TASK gives H at an interstitial site near the interface between the WS2 monolayer and its amorphous HfO2 overlayer (site in a-HfO2 at 6.0 Å from interface no. 1, bound to 1 O in the +1 state and to 2 Hf in the -1 state) (remark: one site in one model; a metastable level in HSE06; the same calculation in HSE06 missed its lab check) an E(0/-1) − Ev, 1L-WS2 of 0.71 eV.